Computed values

Task: estimate the DFT (r2SCAN) result for Cd_Ga substitutional defect at a 90° Shockley partial with Sb core in gallium antimonide (space group F-43m, No. 216) (Burgers vector 1/6⟨112⟩, line along ⟨110⟩, glide plane (111), core structure: glide set, with the double-period reconstruction, one defect per 17.3 Å of line).
Answer: shortest bond length of Cd at the dislocation core in the -1 charge state 2.79 angstrom, net atomic charge of Cd at the dislocation core from Löwdin population analysis, charge state -1 1.17 e, separation between the most favourable binding site and the centre of the dislocation core in charge state -1 4.5 angstrom and excess Voronoi cell volume in the defect-free core at its preferred segregation site (charge state -1) 6.3 %